First-principles data

| crystal | space group | method | remark | ΔE_mix vs. Fm-3m Ba2TiSnO6 and Fm-3m Sr2TiSnO6 [meV atom⁻¹] |
|---|---|---|---|---|
| cubic BaSrTiSnO6 | F-43m | PBEsol0 | doubtful: it includes the strain energy of another functional's geometry | 4.673 |